First-principles data

- Cu1 Nb1 in Pmmn: DFT-PBEsol formation energy per atom 0.12 eV/atom
- Al2 Fe1 Pt1 in P4/mmm: RPA@PBEsol (remark: doubtful: it includes the strain energy of another functional's geometry) formation energy per atom -0.68 eV/atom